Computed values

HSE06 run on BaCoO6PbU (space group F-43m, No. 216) (remark: doubtful) finished: near-Fermi-level density of states (DOS, window half-width ≈ 0.4 eV) = 0.341 states/eV per atom, spin polarisation in the vicinity of the Fermi level = -99.96 %